We ran DD-PBE0 on HSE06 geometries on substitutional Si on the N site (Si_N) in GaN (charge 0, spin 1/2, about C1 symmetry, nucleus: N with 4 Ga at 1.93 to 1.97 Å, 3.26 Å from the atom with the most spin) and found that its isotropic ¹⁴N hfcc is 11.3 MHz, its b(¹⁴N) in A∥ = a + 2b is 3.86 MHz, its ¹⁴N nuclear quadrupole coupling constant is 0.34 MHz and its Voronoi atomic spin population ρ is 0.073 electrons.